Simulation summary

[DFT (PBEsol)] SrCa2Al (No. 123): bulk modulus = 22 GPa
[vdW-DF2] Y4Sc2WO12 (P1): formation energy from the elements = -3.73 eV/atom
[DFT-LDA] WNbCu3Al3 (No. 99): density of states N(E) averaged over approximately EF ± 0.2 eV = 0.627 states/eV per atom
[DD-r2SCANH] chalcopyrite ZnSiAs2: calculated direct band gap = 1.775 eV [observed: smallest direct gap = 2.13 eV (chalcopyrite, 300 K, A transition, pseudodirect material)]
[HSE06 hybrid DFT] In5AlP6 (P3m1): me* = 0.11 m0
[DFT-LDA] Ca3STe2 (No. 139): formation energy from the elements = -1.94 eV/atom
[DFT (PBEsol)] BaSr2Pb3Se4S2 (No. 5): static dielectric constant ε0 = 30.5
[DFT (PBEsol)] ZnAl2Se4 (No. 111), +0.75% strain applied along the [110] axis: strain-induced change in total energy = 0.324 meV/atom, σ (uniaxial, tension positive) = 0.626 GPa
[vdW-DF2] RbRhS2 (No. 160): V/N = 23.5 A^3/atom
[DFT-LDA] V6RuPd (Pm-3): V/N = 12.9 A^3/atom
[DFT (PBEsol)] Nb4Co4Ga2BiSb (No. 82): formation energy from the elements = -0.33 eV/atom
[DFT (PBEsol)] In2Ga2BAs5 (I-4m2), +4.5% uniaxial strain along [110] (remark: without LO-TO splitting): ω_max(Γ) = 496 cm-1
[DFT (PBEsol)] B2NP (No. 115), +1% strain applied along the [001] axis: calculated direct band gap = 0.331 eV
[DFT (PBEsol)] AuAg4 (No. 71): lowest zone-center optical phonon frequency (negative if imaginary) = 55.86 cm-1
[DFT (PBEsol)] Ba2LuPO6 (Fm-3m), +0.8% biaxial strain in the (001) plane: static dielectric constant ε0 = 21.9
[HISS] B3AlN3As (No. 8): V/N = 8.6 A^3/atom
[optB86b-vdW] In3AlSb2As2 (R3m), +2.4% biaxial strain in the (0001) plane, other dimensions held: density of states N(E) averaged over approximately EF ± 0.2 eV = 0.045 states/eV per atom
[HSE06 hybrid DFT] NaLi3B2F10 (C2/m), -0.5% biaxial strain in the (001) plane: calculated direct band gap = 9.684 eV, strain-induced change in total energy = 0.143 meV/atom, avg. in-plane stress (+ = tension) = -0.405 GPa
[DFT (PBEsol)] RuRh2Pt (No. 119), +1.5% strain applied along the [001] axis: lowest zone-center optical phonon frequency (negative if imaginary) = 158.5 cm-1
[r2SCAN meta-GGA] InAlSe3 (No. 155), at the lattice parameters of InAlS3: avg. NN distance rNN = 2.459 angstrom, ⟨d⟩ from the Se site to its 4 NNs = 2.533 angstrom
[DFT (PBEsol)] ZrAl3-type Pd3In (No. 139), -1% strain applied along the [001] axis: lowest zone-center optical phonon frequency (negative if imaginary) = 107.3 cm-1
[DFT-LDA] Zn4SSe2Te (Pmm2): me* = 0.10 m0
[SevenNet-l3i5 (machine-learned potential)] CaAlGeH (No. 156): formation energy from the elements = -0.46 eV/atom
[DFT (PBEsol)] Ti3Ag (No. 223), -1% isotropic strain within the (001) plane: density of states N(E) averaged over approximately EF ± 0.2 eV = 1.179 states/eV per atom, strain-induced change in total energy = 2.723 meV/atom, avg. in-plane stress (+ = tension) = -2.749 GPa